DFT results

| formula | space group | case | functional | remark | result |
|---|---|---|---|---|---|
| Ba4GeTe2 | I-42d | (100) surface | r2SCAN+rVV10 | - | specific surface energy 0.56 J m-2 |
| orthorhombic LiCaBiMoO₆ | Pna2₁ | - | HSEsol | - | volume 14.9 Å^3/atom |
| cubic hafnium ruthenium arsenide Hf₄Ru₇As₆ | Im-3m | - | DFT (r2SCAN) | - | incompressibility 212 GPa |
| cubic MgZr₃CN₃ | Pm-3m | - | DFT (r2SCAN) | - | ρ 6.10 g/cc; decomposition energy ΔEd (compound minus competing phases) -16 meV/atom; atomization energy per atom 6.68 eV per atom; density of states at the Fermi level 0.12 per eV per atom |
| rhombohedral potassium titanium oxide KTiO₂ | R-3m | - | DFT (r2SCAN) | - | incompressibility 113 GPa |
| Mn3Co4Al | I4/mmm | (103) surface | DFT (r2SCAN) | - | specific surface energy 2.63 J m-2 |
| monoclinic Bi₂ZnTiMoO₉ | Cm | (010) surface plane | HSE06, as a correction to r2SCAN+rVV10 | - | HSE06 ionisation potential (IP) 9.80 eV; EA (HSE06, most stable surface) 7.12 eV |
| orthorhombic scandium nickel germanide ScNi₄Ge | Cmmm | - | DFT (r2SCAN) | - | volume 12.9 Å^3/atom |
| trigonal MnFe₃GeTe₂Br₂ | P3m1 | - | DFT (r2SCAN) | the magnetic order is undecided | total magnetic moment per atom 0.22 μB per atom |
| triclinic Ba₃LaCu₄OSe₄F₃ | P-1 | - | DFT (r2SCAN) | - | formation energy from the elements -2.20 eV per atom |
| orthorhombic Sc-Ti-Ru compound ScTi₂Ru₃ | Cmmm | - | DFT (r2SCAN) | - | total magnetic moment per atom 0.00 μB per atom |
| orthorhombic Li₄Hg₁₆Zn₁₃Mn₂Se₃₂ | Cmm2 | - | r2SCAN+rVV10 | the magnetic order is undecided | total magnetic moment per atom 0.00 μB per atom |
| VZn | Cmme | (001) surface | DFT (r2SCAN) | - | work function φ 4.73 eV |
| rhombohedral titanium mercury aluminum nitride Ti₄Hg₂AlN₂ | R3m | - | DFT (r2SCAN) | - | incompressibility 143 GPa |
| cubic actinium gallium aluminum oxide Ac₂GaAlO₆ | Fm-3m | - | DFT (r2SCAN) | - | formation energy from the elements -3.28 eV per atom |
| triclinic Sb₃SeS₃ | P-1 | - | r2SCAN+D4 | - | formation energy from the elements -0.20 eV per atom |